DFT results

DFT (r2SCAN) gives FeAl (iron monoaluminide) (Cm) a 3d-projected local density of states at the Fermi level per eV per iron atom of 0.46 and a 3p-projected local density of states at the Fermi level per eV per aluminum atom of 0.17.
DFT (r2SCAN) gives LaY<sub>2</sub>Al<sub>2</sub> (P4/mbm) a 5d-projected local density of states at the Fermi level per eV per lanthanum atom of 1.16, a 4f-projected local density of states at the Fermi level per eV per lanthanum atom of 0.10, a 4d-projected local density of states at the Fermi level per eV per yttrium atom of 1.01 and a 3p-projected local density of states at the Fermi level per eV per aluminum atom of 0.34.
DFT (r2SCAN) predicts that V<sub>4</sub>GaC<sub>3</sub> (P6<sub>3</sub>/mmc) has a 3d-projected local density of states at the Fermi level per eV per vanadium atom of 0.68, a 4s-projected local density of states at the Fermi level per eV per gallium atom of 0.001, a 4p-projected local density of states at the Fermi level per eV per gallium atom of 0.067 and a 2p-projected local density of states at the Fermi level per eV per carbon atom of 0.025.
DFT (r2SCAN) gives hexagonal lutetium(III) hydride a 5d-projected local density of states at the Fermi level per eV per lutetium atom of 0.028, a 4f-projected local density of states at the Fermi level per eV per lutetium atom of 0.001 and a 1s-projected local density of states at the Fermi level per eV per hydrogen atom of 0.007.
DFT (r2SCAN) gives Zr<sub>3</sub>IrS (Cmcm) a 4d-projected local density of states at the Fermi level per eV per zirconium atom of 0.47, a 5d-projected local density of states at the Fermi level per eV per iridium atom of 0.28 and a 3p-projected local density of states at the Fermi level per eV per sulfur atom of 0.048.
r2SCAN+rVV10 predicts that TlCuSnTe<sub>3</sub> (P2<sub>1</sub>/m) has a 5p-projected local density of states at the Fermi level per eV per tellurium atom of 0.46.
DFT (r2SCAN) predicts that Ni3RhSe4 (P-43m) has a 3d-projected local density of states at the Fermi level per eV per nickel atom of 0.78, a 4d-projected local density of states at the Fermi level per eV per rhodium atom of 1.00 and a 4p-projected local density of states at the Fermi level per eV per selenium atom of 0.56.
DFT (r2SCAN) predicts that Y2RuGa3 (P63/mmc) has a 4d-projected local density of states at the Fermi level per eV per yttrium atom of 0.46, a 4d-projected local density of states at the Fermi level per eV per ruthenium atom of 0.47, a 4s-projected local density of states at the Fermi level per eV per gallium atom of 0.026 and a 4p-projected local density of states at the Fermi level per eV per gallium atom of 0.21.
DFT (r2SCAN) gives CePtAl<sub>2</sub> (Cmcm) a 5d-projected local density of states at the Fermi level per eV per cerium atom of 0.62, a 4f-projected local density of states at the Fermi level per eV per cerium atom of 0.87, a 5d-projected local density of states at the Fermi level per eV per platinum atom of 0.12 and a 3p-projected local density of states at the Fermi level per eV per aluminum atom of 0.29.
DFT (r2SCAN) predicts that CoRh<sub>2</sub>Te<sub>2</sub> (Ibam) has a 3d-projected local density of states at the Fermi level per eV per cobalt atom of 0.82, a 4d-projected local density of states at the Fermi level per eV per rhodium atom of 0.70, a 5s-projected local density of states at the Fermi level per eV per tellurium atom of 0.039 and a 5p-projected local density of states at the Fermi level per eV per tellurium atom of 0.26.
DFT (r2SCAN) predicts that Mn<sub>2</sub>Au<sub>6</sub>In (C2/m) has a 3d-projected local density of states at the Fermi level per eV per manganese atom of 0.38, a 5d-projected local density of states at the Fermi level per eV per gold atom of 0.071, a 5s-projected local density of states at the Fermi level per eV per indium atom of 0.12 and a 5p-projected local density of states at the Fermi level per eV per indium atom of 0.45.
DFT (r2SCAN) predicts that Ca<sub>4</sub>IrAu (C2/c) has a 3d-projected local density of states at the Fermi level per eV per calcium atom of 0.35, a 5d-projected local density of states at the Fermi level per eV per iridium atom of 0.18 and a 5d-projected local density of states at the Fermi level per eV per gold atom of 0.031.
DFT (r2SCAN) predicts that Hf<sub>3</sub>Fe<sub>8</sub>In (R3m) has a 5d-projected local density of states at the Fermi level per eV per hafnium atom of 0.52, a 3d-projected local density of states at the Fermi level per eV per iron atom of 0.56, a 5s-projected local density of states at the Fermi level per eV per indium atom of 0.030 and a 5p-projected local density of states at the Fermi level per eV per indium atom of 0.32.
DFT (r2SCAN) gives TiWCr<sub>2</sub> (Fm-3m) a 3d-projected local density of states at the Fermi level per eV per titanium atom of 0.90, a 5d-projected local density of states at the Fermi level per eV per tungsten atom of 0.31 and a 3d-projected local density of states at the Fermi level per eV per chromium atom of 0.88.
DFT (r2SCAN) gives SrPt2Sn2 (P4/nmm) a 4d-projected local density of states at the Fermi level per eV per strontium atom of 0.39, a 5d-projected local density of states at the Fermi level per eV per platinum atom of 0.26, a 5s-projected local density of states at the Fermi level per eV per tin atom of 0.045 and a 5p-projected local density of states at the Fermi level per eV per tin atom of 0.43.
DFT (r2SCAN) predicts that Sr2Pd4Al5 (Pnma) has a 4d-projected local density of states at the Fermi level per eV per strontium atom of 0.35, a 4d-projected local density of states at the Fermi level per eV per palladium atom of 0.15 and a 3p-projected local density of states at the Fermi level per eV per aluminum atom of 0.33.
DFT (r2SCAN) predicts that Sr2GaAl (P21/m) has a 4d-projected local density of states at the Fermi level per eV per strontium atom of 0.57, a 4s-projected local density of states at the Fermi level per eV per gallium atom of 0.017, a 4p-projected local density of states at the Fermi level per eV per gallium atom of 0.79 and a 3p-projected local density of states at the Fermi level per eV per aluminum atom of 0.90.
DFT (r2SCAN) gives Hf2Pd2Ge (P4/mbm) a 5d-projected local density of states at the Fermi level per eV per hafnium atom of 0.49, a 4d-projected local density of states at the Fermi level per eV per palladium atom of 0.10, a 4s-projected local density of states at the Fermi level per eV per germanium atom of 0.024 and a 4p-projected local density of states at the Fermi level per eV per germanium atom of 0.22.
DFT (r2SCAN) gives Nb<sub>6</sub>PtCu (Pm-3) a 4d-projected local density of states at the Fermi level per eV per niobium atom of 1.33, a 5d-projected local density of states at the Fermi level per eV per platinum atom of 0.46 and a 3d-projected local density of states at the Fermi level per eV per copper atom of 0.27.
r2SCAN+rVV10 gives ZrNbTe<sub>4</sub> (C2/m) a 4d-projected local density of states at the Fermi level per eV per zirconium atom of 0.67, a 4d-projected local density of states at the Fermi level per eV per niobium atom of 1.48, a 5s-projected local density of states at the Fermi level per eV per tellurium atom of 0.010 and a 5p-projected local density of states at the Fermi level per eV per tellurium atom of 0.23.
DFT (r2SCAN) gives HfRu<sub>6</sub>Al<sub>5</sub> (Immm) a 5d-projected local density of states at the Fermi level per eV per hafnium atom of 0.19, a 4d-projected local density of states at the Fermi level per eV per ruthenium atom of 1.30 and a 3p-projected local density of states at the Fermi level per eV per aluminum atom of 0.17.
DFT (r2SCAN) gives Y<sub>2</sub>HfFe<sub>9</sub> (R-3m) a 4d-projected local density of states at the Fermi level per eV per yttrium atom of 0.32, a 5d-projected local density of states at the Fermi level per eV per hafnium atom of 0.51 and a 3d-projected local density of states at the Fermi level per eV per iron atom of 0.51.
DFT (r2SCAN) gives VMnB (P-62m) a 3d-projected local density of states at the Fermi level per eV per vanadium atom of 0.26, a 3d-projected local density of states at the Fermi level per eV per manganese atom of 0.50 and a 2p-projected local density of states at the Fermi level per eV per boron atom of 0.058.
DFT (r2SCAN) predicts that NbFeRu<sub>2</sub> (Fm-3m) has a 4d-projected local density of states at the Fermi level per eV per niobium atom of 0.27, a 3d-projected local density of states at the Fermi level per eV per iron atom of 0.25 and a 4d-projected local density of states at the Fermi level per eV per ruthenium atom of 0.20.